First-principles data

Within r2SCAN molecular dynamics, one impact of a neutral 5 eV H atom on MoS2 (monolayer) (incident along the normal, on a line that passes 1.44 Å from S at the top and 1.89 Å from S at the top, slab at 0 K) (remark: not checked against measurements; one trajectory, not a mean) is found to have an exit angle of the transmitted H (from the normal) of 26 degrees and a scattering angle of the transmitted H (from its incident direction) of 26 degrees.